{"compound": "tetragonal Al3Cu4Ti", "space_group": "P4/mmm", "method": "PET-OMat-S (machine-learned potential)", "remark": "doubtful: it relaxed to a cell whose proportions differ from the given one's by over 8%", "lowest zone-center optical phonon frequency (negative if imaginary) [cm-1]": 78.36}
{"compound": "rhombohedral Ru3Sn4", "space_group": "R-3m", "method": "GGA-PBEsol", "lowest zone-center optical phonon frequency (negative if imaginary) [cm-1]": 86.50}
{"compound": "cubic CdO6SeSr2", "space_group": "Fm-3m", "method": "BEEF-vdW", "lowest zone-center optical phonon frequency (negative if imaginary) [cm-1]": -168.3}
{"compound": "MgFeC2O6", "space_group": "R-3", "method": "MACE-MPA-0 (machine-learned potential)", "lowest zone-center optical phonon frequency (negative if imaginary) [cm-1]": 163.6}
{"compound": "trigonal GaO6RhSr", "space_group": "P312", "method": "PET-OMat-S (machine-learned potential)", "lowest zone-center optical phonon frequency (negative if imaginary) [cm-1]": 116.0}
{"compound": "trigonal Br6Ca2Pb", "space_group": "P-31m", "method": "rev-vdW-DF2", "lowest zone-center optical phonon frequency (negative if imaginary) [cm-1]": 16.87}
{"compound": "tetragonal Co4In5Mn", "space_group": "P4/mmm", "method": "PET-OMat-S (machine-learned potential)", "lowest zone-center optical phonon frequency (negative if imaginary) [cm-1]": 50.34}
{"compound": "monoclinic PbS2", "space_group": "P2_1/c", "method": "r²SCAN+rVV10", "lowest zone-center optical phonon frequency (negative if imaginary) [cm-1]": 20.62}
{"compound": "monoclinic GaMn4Os", "space_group": "C2/m", "method": "PET-OMat-S (machine-learned potential)", "lowest zone-center optical phonon frequency (negative if imaginary) [cm-1]": 94.93}
{"compound": "triclinic C4H5N3Se", "space_group": "P-1", "system": "at 3 GPa", "method": "r²SCAN+D3(BJ)", "lowest zone-center optical phonon frequency (negative if imaginary) [cm-1]": 50.69}
{"compound": "monoclinic Bi2PS2", "space_group": "C2/m", "method": "MACE-MPA-0 (machine-learned potential)", "lowest zone-center optical phonon frequency (negative if imaginary) [cm-1]": 32.85}
{"compound": "Cs2AuAs", "space_group": "Cmcm", "method": "GGA-PBEsol", "lowest zone-center optical phonon frequency (negative if imaginary) [cm-1]": 33.04}